According to LDA (VWN), Ru2CuAl in P4/mmm has a density of states within about 0.2 eV of the Fermi energy of 0.831 states/eV per atom.
According to r²SCAN, Mg$_2$NiAg in P4/mmm has a density of states within about 0.2 eV of the Fermi energy of 0.443 states/eV per atom and a mean carrier speed at the Fermi energy of 6.789 10⁵ m/s.